Simulation summary

r²SCAN predicts that Au_Ga at the Ga core of the Lomer edge dislocation in GaAs (No. 216) (Burgers vector 1/2⟨110⟩, line along ⟨110⟩, glide plane (001), core structure: 5/7 ring, one defect per 16.0 Å of line) (remark: the crystal between the cell's cores is strongly sheared) has a distance from Au to its nearest atom (in the bulk, charge -1) of 2.49 Å, a Löwdin charge of Au (in the bulk, charge -1) of 0.67 e and a Hirshfeld moment of Au (in the bulk, charge -1) of 0.20 μB.